Simulation summary

crystal & space group & theory & calculated smallest direct gap [eV] \\
\hline
CaS₂ & Immm, orthorhombic & hybrid DFT (HSE06) & 2.883 \\